{"compound": "Sr3Hf2SnO9", "space_group": "P-3m1", "method": "DFT (PBEsol)", "cell length a [angstrom]": 5.775, "lattice constant c [angstrom]": 7.073, "density [g cm⁻³]": 7.173, "average nearest-neighbour interatomic distance [angstrom]": 2.210}